Calculations on the aqueous cleavage of the Si-N bond of Si(OSi(OH)3)(OH)2-NHSiH3 (a cluster model of nitride with silica on it) by two HF (3 further explicit waters, etchant at 1 mol/L, its parts already together, associative path) with PBE0-D3(BJ)/SMD//B3LYP-D4 (remark: this method missed its lab check; the change with temperature is unreliable; ωB97M-V's Si-N barriers are far below those from measured etch rates) yield a log10 k (Eyring, per bond, k in s⁻¹, 80 °C, 1 M preassociated etchant) of 6.3.
Calculations on a C atom (bonded to H, N and C; one of 2 alike) of intact adsorbed pyridine on hydroxylated (0001) slab of hexagonal La2O3 (OH coverage: 10.0 nm⁻²) (coverage 0.83 per nm²) with PBEsol ΔSCF on r2SCAN+rVV10 geometries (remark: not checked against measurements; one of several forms of this termination; the surface is metastable, as it has a lower form; a little less sure, as it converged slowly) yield a C 1s CLS vs. C bound to H, N and another C in gas-phase C5H5N of -1.19 eV.
Calculations on substitutional Zn on the Si site (Zn_{Si}) in 4H-SiC (space group P6_3mc) (4H polytype, hexagonal (h) Si site, charge -1, 1 unpaired electron, no free-carrier scattering, averaged over directions) with PBEsol (partly with r2SCAN force constants) + T-matrix and Boltzmann transport (remark: the same calculation in r2SCAN missed its lab check on dopants that give free carriers; the defect's scattering is probably a little low; leaves out scattering by the defect's spin or reorientation; rough, as it's largely extrapolated to long waves; rough, as its electronic state depends on the k-points; sensitive to a small gap between the defect's levels) yield a lattice thermal conductivity (LTC) with 1 × 10^21 defects/cm^3 at T = 300 K of 66.5 W/mK.
With r²SCAN, we obtain for an O atom (neighbours Ga at 1.84 Å (which has 4 O), In at 2.15 Å (5 O), In at 2.16 Å (6 O); 3.11 Å from the defect) at an O vacancy with one H 2.1 Å away (charge -1; as H on metal; the missing O was bonded to 2 In and 1 Ga; the metals nearest to the vacant site are Ga at 1.5 Å, In at 1.7 Å, In at 2.3 Å, Ga at 3.8 Å and In at 3.9 Å) in a-In–Ga–Zn–O with cation ratio In:Ga:Zn = 2:1:1 (remark: not checked against measurements; a learned potential made the glass; metals trap two of the electrons, and in HSE06 such forms are almost never as stable as charge +1; without the cell's charged background, about 0.2 eV higher per unit of positive charge; with the core hole its sign may differ) an initial-state ΔBE(O 1s) vs. the O mean in the defect-free film of -0.20 eV and an initial-state oxygen 1s core-electron binding energy minus that of the same atom without the defect of -0.37 eV.
With optB88-vdW//rev-vdW-DF2, we obtain for the reaction N(CH3)2* → CH3NCH2* + H* on Si-terminated MnP-type RhSi(011) (axes b < a < c) precovered with 12.6 Si per nm² (1.58 nm² cell) (remark: not checked against measurements; the surface itself rearranges; the search may have missed a lower arrangement of the layer) an energy change of the surface reaction, each species adsorbed on its own of -0.29 eV.
Calculations on an ordered monolayer of the carboxylic acid C7H5F9O2 (R-COOH → RCOO* + ½ H2, R = 1H,1H,2H,2H-perfluorohexyl) on bare Co(0001) (2.72 molecules per nm², 1 per cell) with r2SCAN+rVV10 on rev-vdW-DF2 geometries (remark: not checked against measurements) yield a monolayer formation energy per molecule from the uncoated substrate and the vapor (negative values favorable) of -1.46 eV and a work function Φ of the uncoated substrate of 5.10 eV.
Calculations on H interstitial in amorphous SnO2 with HISS (remark: a learned potential made the glass; not checked against measurements) yield a between-sample standard deviation of the +1/-1 thermodynamic transition level, with each charge state at its energetically most favorable site and the -1 state restricted to the hydride of 0.13 eV.
With GGA-PBEsol, we obtain for the solute element Ga at the (110)-oriented free surface of cubic Mo (space group Im-3m) (unreconstructed, with the step along [1-11], on the vicinal (5 4 -1) surface with terraces 11.5 Å wide, one Ga per 8.1 Å of step, with Ga in place of a top-layer Mo atom in the terrace's middle) (remark: converged only to about 0.04 eV) a work function change relative to the clean surface of 0.00 eV.
Calculations on a surface Ru atom (bonded to 4 H and 9 Ru; 0.1 Å above the adsorbate-free surface's top heavy atom) beside intact adsorbed CF on Ru(0001), with a full layer of H in fcc hollows (coverage 0.99 per nm²) with r2SCAN on r2SCAN+rVV10 geometries (remark: at best metastable, as a reacted form is lower; a bond of the surface opens) yield a ground-state partial charge on Ru from Bader analysis of 0.19 e and a Bader charge on Ru in the core-hole state, including the charge of the hole of -0.16 e.
Calculations on a Nb–H defect pair (Nb_{Hf}–H_{i}) in monoclinic HfO2 (in its lowest form at each charge) with r²SCAN (remark: not checked against measurements) yield a relaxation volume in charge state -1 with the Fermi level at the valence band maximum of 2.4 Å3 and a relaxation volume for q = -1, EF at the CBM of 1.5 Å3.
Calculations on substitutional Mo on the Ti site (Mo_{Ti}) in rutile TiO2 (charge -1, spin 3/2, about D2h symmetry, nucleus: Ti with 6 O at 1.90 to 2.01 Å, 2.95 Å from the atom with the most spin, mean of 2 alike) with DD-PBE0 on HSE06 geometries yield a spin-up minus spin-down electron count in the atom's Voronoi cell of 0.063 electrons.
With HSE06 on r2SCAN geometries, we obtain for an In atom (bonded to 6 O at 2.09 to 2.30 Å) in a-In–Ga–Zn–O with cation ratio In:Ga:Zn = 2:3:1 (defect-free, quenched sample 8) (remark: such values missed their lab check, which had only other elements; a learned potential made the glass) an indium-115 quadrupolar coupling C_Q of -290 MHz.
With r²SCAN, we obtain for an O atom (bonded to 3 Ga; 3.28 Å from the defect) at an O vacancy (charge +2; the missing O was bonded to 3 Ga; nearest metals Ga at 2.2 Å, Ga at 2.4 Å, Ga at 2.5 Å, Ga at 2.5 Å and Ga at 2.8 Å) in amorphous Ga-Zn oxide (Ga:Zn = 5:1) (remark: such values missed their lab check; a learned potential made the glass; includes a lasting rearrangement of the glass) a C_Q(¹⁷O) of 5.56 MHz and an EFG asymmetry parameter η of 0.48.
Calculations on polar orthorhombic (Pca21) HfO2 with La on 3.12% of the cation sites, Y on 3.12% of the cation sites and compensating vacancies on 1.56% of the O sites (stress-free, one quasi-random Hf30LaYO63 cell) with HSE (remark: not checked against measurements) yield an average ion-clamped dielectric constant ε∞ of 4.38.
With DD-PBE0 on HSE06 geometries, we obtain for Ru on C's site in C (space group Fd-3m) (charge -1, spin 1/2, about C3v symmetry, nucleus: C with 3 C at 1.49 to 1.51 Å and 1 Ru at 1.83 Å, 1.83 Å from the atom with the most spin, mean of 3 alike) an isotropic ¹³C hyperfine coupling constant of -2.08 MHz, a b(¹³C) (where A∥ = a + 2b) of 2.15 MHz and a spin-up minus spin-down electron count in the atom's Voronoi cell of 0.028 electrons.
With HSE06 (relaxed in HSE06), we obtain for the fluorine-on-oxygen substitutional defect in amorphous indium-gallium-zinc oxide (In:Ga:Zn molar ratio of 1:4:1) (at an O site originally bonded to Ga at 1.83 Å, Ga at 1.87 Å, In at 2.25 Å) (remark: a learned potential made the glass; not checked against measurements; one site in one model) a Fermi level, counted upwards from the conduction band minimum, at which the ion takes two electrons and parts into a neutral O vacancy and a distant ion (charge +1) of 0.11 eV.
With DD-PBE0 on HSE06 geometries, we obtain for a Bi–vacancy defect pair (Bi_{Si}–V_{Si}) in c-Si (charge +1, spin 1, about Cs symmetry, nucleus: Si with 3 Si at 2.34 to 2.36 Å and 1 Bi at 2.74 Å, 4.5 Å from the atom with the most spin, mean of 2 alike) (remark: the ground state is unsure; the isotropic part lacks core polarization) an isotropic ²⁹Si hyperfine parameter A_iso of -24.3 MHz and an anisotropic ²⁹Si hyperfine constant b (A∥ = a + 2b) of -6.52 MHz.
Calculations on the band of the rock of CH3 bonded to two Zn (the higher in wavenumber of 2 such; one mode per cell) at the reacting site after the step AlMe2* → AlMe* + Me* (earlier: AlMe3 monomer dissociates at its bond to Me) on bare amorphous InGaZnO4 (1.2 nm² cell) with rev-vdW-DF2 (remark: not checked against measurements; one small patch, and a learned potential made the glass; the product may have lower forms) yield an infrared intensity per cell for polarization perpendicular to the surface of 0.2 km/mol.
With HISS, we obtain for an O vacancy with added H near the interface of amorphous SiO2 on amorphous InGaZnO4 (3.1 Å into the amorphous InGaZnO4 from interface 2) (remark: one site in one model; a metastable level in HSE06; the passivant doesn't stay bonded at the defect; its depth differs with its charge; the same calculation in HSE06 missed its lab check) an ε(+2/+1) − E_VBM, a-InGaZnO4 of 2.35 eV.
Calculations on beryllium and germanium co-doped AlN, hexagonal BN-like polymorph with planarity enforced, 25% and 25% of cation sites respectively (stress-free, one quasi-random Al24Be12Ge12N48 cell) with r2SCAN+rVV10 (remark: not checked against measurements) yield a total energy relative to the wurtzite structure of 376.6 meV per formula unit.
Calculations on an In atom (with a share of the trapped electrons; neighbours O at 2.14, 2.18, 2.22 and 2.23 Å; nearest metal Ga at 2.60 Å; 2.26 Å from the defect) at an O vacancy holding one H (charge -1; as H on metal; the missing O was bonded to 3 In and 1 Zn; nearest metals In at 2.0 Å, Zn at 2.2 Å, In at 2.3 Å, In at 2.3 Å and Ga at 3.0 Å) in a-In–Ga–Zn–O with cation ratio In:Ga:Zn = 3:1:1 with r²SCAN (remark: not checked against measurements; a learned potential made the glass; it may ionize in a larger cell; metals trap two of the electrons, and in HSE06 such forms are almost never as stable as charge +1; includes a lasting rearrangement of the glass; without the cell's charged background, about 0.2 eV higher per unit of positive charge; with the core hole its sign may differ) yield an initial-state ΔBE(In 1s) vs. the In mean in the defect-free film of -0.05 eV and an initial-state indium 1s core-electron binding energy minus that of the same atom without the defect of -0.27 eV.
With harmonic transition-state theory on rev-vdW-DF2, we obtain for the surface reaction Si3H8_ad → SiH3SiH2SiH2_ad + H_ad on Si-terminated Mo3Si(110) in the presence of 17.0 coadsorbed O per nm² (1.35 nm² cell) (remark: this method missed its lab check on clean surfaces' barriers; the surface itself rearranges; the layer rearranges into a lower form than its reference; an adsorbed state may be short-lived; it may split as it lands; the layer has a lower arrangement that the search missed; counts from the reactant's rearranged layer; the top may be too high, as its layer is in a higher form than the reactant's; the search may have missed a lower arrangement of the layer; may include a further rebuilding of the surface; a lower path, on which other bonds change too, may exist) a log10(kf/s⁻¹) at 200 °C of 0.9, a log10(kf/s⁻¹) at 300 °C of 3.0 and a log10(kf/s⁻¹) at 400 °C of 4.4.
Calculations on substitutional Sb on the Ni site in amorphous Ni50Zr50 (mean over sites) with r²SCAN (remark: not checked against measurements; a learned potential made the glass; only 1 site gave a value; sites were chosen for an easy hop of the host's atom) yield an E_bind to an adjacent Ni vacancy (> 0 for attraction) of 0.03 eV and a vacancy exchange barrier with a neighboring Ni vacancy of 0.60 eV.
Calculations on an O vacancy with added 2 H near the interface of amorphous Al2O3 on ZnO(11-20) (0.5 Å into the ZnO from interface 1) with HISS (remark: one site in one model; one charge is only metastable; the same calculation in HSE06 missed its lab check) yield a defect transition level (+2/+1) above EV of ZnO of 5.84 eV and a defect transition level (+2/0) above EV of ZnO of 3.66 eV.